DFT results

We ran B3LYP-D4/C-PCM on the oxidation by aqueous H2O2 plus NH3 of the Si-Si back bond of SiHF-Si on an edge of an H-capped Si10 cluster ((100) model) (stepwise oxidation mechanism, with 3 additional explicit waters, etchant as a preformed complex at 1 M) (remark: this method missed its lab check) and found that its increase in Gibbs energy at 25 °C across the pair of points setting the barrier in ωB97M-V is 11.5 kJ/mol.

We ran B3LYP-D4/C-PCM on Si–C scission (cluster: Si(OSiH3)(OH)2-CH3, model for: low-k OSG, etchant: aq. NH2O⁻) (with 3 extra explicit water molecules and 1 M etchant, via an associative route) (remark: this method missed its lab check; B3LYP-D4 and ωB97M-V disagree, so the saddle may be misplaced) and found that its increase in Gibbs energy at 25 °C across the pair of points setting the barrier in ωB97M-V is 179.1 kJ/mol.